{"formula": "gas-phase dissociative electron attachment e⁻ + SiH(vinyl) → Si(vinyl) + H⁻", "xc": "B2GP-PLYP-D3(BJ)//ωB97X-D3(BJ)", "remark": "not checked against measurements", "thermochemical threshold Eth(0 K) [eV]": 2.66}
{"formula": "the gas-phase dissociation AlH2(OSiMe3)⁺ → AlH2⁺ + OSiMe3", "xc": "ωB97M-V//ωB97X-D3(BJ)", "remark": "not checked against measurements", "ΔE of dissociation at 0 K [eV]": 3.66}
{"formula": "Si_3≡C• defect near the interface of SiO2 on the polar faces of 4H-SiC", "case": "0.8 Å into the 4H-SiC from interface 2, the C face, (000-1), of 4H-SiC against SiO2, total charge +1, reaction: C-H → bare C + H in a nearby bond", "xc": "r2SCAN + transition-state theory with a kT/h prefactor", "remark": "one path at one site in one model; the bonds that change differ from those named; the same calculation in HSE06 missed its lab check", "zero-point-corrected log10 of the reverse reaction rate in s⁻¹ at 125 °C": 2.7, "zero-point-corrected log10 of the reverse reaction rate in s⁻¹ at 400 °C": 7.1}
{"formula": "N on O's site in amorphous In-Ga-Zn oxide (In:Ga:Zn = 5:1:6)", "case": "at an O site originally bonded to Ga at 1.83 Å, Zn at 1.90 Å, In at 2.20 Å", "xc": "HISS", "remark": "a learned potential made the glass; not checked against measurements, and a related check on crystals missed; one site in one model", "O-vacancy filling reaction energy vs. ½N2 (q_empty = 0, q_filled = -1, EF at CBM, favorable below zero) [eV]": 1.04, "O-vacancy filling reaction energy vs. ½N2 (q_empty = +2, q_filled = -1, EF at CBM, favorable below zero) [eV]": 1.65}
{"formula": "gas-phase ion-pair formation e⁻ + Ti(NEtMe)2 → Ti(NEtMe)⁻ + NEtMe⁺ (rearranged) + e⁻", "xc": "PBE0-D3(BJ)//ωB97X-D3(BJ)", "remark": "not checked against measurements", "thermochemical threshold Eth(0 K) [eV]": 8.18}
{"formula": "amorphous InGaZnO4 of low density (4.75 g/cm³)", "case": "O atom (bonded to 3 In and 1 Zn; 3.38 Å from the defect) at an O vacancy holding one H (charge -1; as H on metal; the missing O was bonded to 1 In, 1 Ga and 1 Zn; nearest metals In at 1.7 Å, Zn at 1.8 Å, Ga at 2.3 Å, In at 3.7 Å and In at 4.2 Å)", "xc": "r2SCAN", "remark": "not checked against measurements; a learned potential made the glass; metals trap two of the electrons, and in HSE06 such forms are almost never as stable as charge +1; without the cell's charged background, about 0.2 eV higher per unit of positive charge; with the core hole its sign may differ", "O 1s binding energy shift in the initial-state approximation, relative to the O mean in the pristine film [eV]": -0.11, "initial-state ΔBE(O 1s) vs. the same atom without the defect [eV]": -0.10}
{"formula": "bcc W(110) / Ir2Si-terminated MnP-type IrSi(101) junction", "case": "listed from the bottom up, matched at 15:4 surface cells, strained by up to 2.4%, close-packed rows parallel", "xc": "PBEsol + spin-orbit coupling + Landauer transport", "remark": "the same calculation in r2SCAN missed its lab check on sharp joins of pure metals; an idealized interface; may not be converged; a lower structure may exist", "resistance–area product (RA) [fΩ m²]": 4.80, "mean electron reflectivity seen from the lower W [%]": 82.1, "mean electron reflection probability for incidence from the upper IrSi [%]": 45.0, "Landauer conductance per unit cross-sectional area [×10¹⁵ S/m²]": 0.1323}
{"formula": "ZrO2:Sc (6.25 cat%) in the monoclinic P21/c phase with compensating V_O on 1.56% of sites", "case": "clamped to the polar phase's (001) plane at -3% biaxial strain, in its own lowest orientation, one quasi-random Zr30Sc2O63 cell", "xc": "r2SCAN+rVV10", "remark": "not checked against measurements", "orientationally averaged static dielectric constant, clamped cell": 18.2, "out-of-plane static dielectric constant (constant strain, long axis parallel to the film normal, twofold axis perpendicular to it)": 15.9, "ε∞ (mean)": 4.87, "minimum principal static dielectric constant (clamped, constant strain)": 15.7, "ε2^S (static, ε1^S ≤ ε2^S ≤ ε3^S, principal values)": 19.0, "largest principal static dielectric constant at fixed strain": 19.8}
{"formula": "hydrogenated amorphous silicon nitride (SiN:H) with 20% H (modelled as Si44N62H26)", "case": "one Kr atom, at one cell's bottleneck, in a ring of 7 Si and 7 N atoms, centred 1.42 Å from the nearest atom of the undisturbed glass, closest contact Kr to H 2.19 Å", "xc": "r2SCAN on r2SCAN+rVV10 geometries", "remark": "not checked against measurements; the glass is a bond-switching model; bonds of the glass change", "Ea for permeation (highest transition state on the easiest route through the glass vs. the free gas) [eV]": 4.99, "diffusion activation energy ED (maximum along the most favourable pathway through the glass, measured from the most stable site) [eV]": 4.20}
{"formula": "(2×1) phase of Cl-covered Si(001)", "case": "reaction H(g) + Cl* → HCl(g) (abstraction by a radical) at a surface Ge atom next to Si, 2.36 nm² cell", "xc": "transition-state theory on HSE06-D3(BJ)//r2SCAN+rVV10", "remark": "r2SCAN+rVV10 missed its lab check on barriers", "log10 of the reaction rate per free site in s⁻¹ from the gas at 1 Torr and 400 °C": 4.9, "log10 of the reaction rate per free site in s⁻¹ from the gas at 1 Torr and 600 °C": 5.2, "log10 of the reaction rate per free site in s⁻¹ from the gas at 1 Torr and 800 °C": 5.4}
{"formula": "decomposition of surface-bound CH3C(CH2)C(CH2)(CH3)O to surface-bound CH3C(CH2)(O)C(CH2)CH2 and hydrogen adatom on Ru(10-11)", "xc": "harmonic transition-state theory on optB88-vdW//rev-vdW-DF2", "remark": "the same calculation in rev-vdW-DF2 missed its lab check on barriers", "log10 of the rate constant of the forward reaction in s⁻¹ at 200 °C": 9.8, "log10 of the rate constant of the forward reaction in s⁻¹ at 300 °C": 10.4, "log10 of the rate constant of the forward reaction in s⁻¹ at 400 °C": 10.8, "common logarithm of the rate constant of the back reaction in s⁻¹ per site, at 300 °C and unit coverages": 6.3}
{"formula": "amorphous phase of In-Ga-Zn-O with 1:3:2 cation stoichiometry", "case": "24 Zn atoms, defect-free, quenched sample 5", "xc": "r2SCAN", "remark": "not checked against measurements; a learned potential made the glass", "mean initial-state ΔEB(Zn 1s) for the 21 sites with Zn–O coordination number 4 (zero at the mean of all Zn sites) [eV]": 0.00, "mean initial-state ΔEB(Zn 1s) for the 3 sites with Zn–O coordination number 5 (zero at the mean of all Zn sites) [eV]": 0.03}
{"formula": "dissociative ionization of gaseous Ru(CO)3 to Ru(CO)2⁺ + CO + 2e⁻ by electron impact", "xc": "B2GP-PLYP-D3(BJ)//ωB97X-D3(BJ)", "remark": "not checked against measurements", "thermochemical threshold Eth(0 K) [eV]": 9.56}
{"formula": "the reaction Mo(C6H6)2* → Mo(C6H6)* + C6H6* on Mo(110) precovered with 1.1 C6H6 per nm²", "case": "1.75 nm² cell", "xc": "harmonic transition-state theory on RPBE//rev-vdW-DF2", "remark": "the barrier may be too high, as the path starts above the reactants' lowest state; a lower path, on which other bonds change too, may exist; the path may rise further; only an estimate, as no saddle converged; may be too fast, as any rise to the separated fragments isn't counted; the reactant is unbound in this method, so this means little", "log10 of the rate constant of the forward reaction in s⁻¹ at 200 °C": -4.7, "log10 of the rate constant of the forward reaction in s⁻¹ at 300 °C": -1.8, "log10 of the rate constant of the forward reaction in s⁻¹ at 400 °C": 0.2}
{"formula": "N(CH3)2 overlayer on Ti5Si3(0001) with both Si and Ti exposed", "case": "1.44 nm² cell", "xc": "optB88-vdW//rev-vdW-DF2", "remark": "not checked against measurements; a forced packing, past saturation; its magnetic state may differ from rev-vdW-DF2's", "adlayer energy of formation normalized per adsorbate, 6.3 adsorbates per nm², reference gases CH4, NH3 and H2 [eV]": 1.39}
{"formula": "Ca/Zr co-doped rocksalt GaN with 8.33% Ca and 8.33% Zr on the cation sites", "case": "stress-free, one quasi-random Ga40Ca4Zr4N48 cell", "xc": "r2SCAN", "remark": "the same calculation in r2SCAN+rVV10 missed its lab check", "energy difference from the wurtzite phase, E − E_wurtzite [meV per formula unit]": 639.2}